At the WC level, Cu2Ga2Te3S (C2) (remark: doubtful: it includes the strain energy of another functional's geometry) shows an enthalpy of mixing ΔH<sub>mix</sub> from the I-42d end members CuGaTe<sub>2</sub> and CuGaS<sub>2</sub> of 23.49 meV per atom.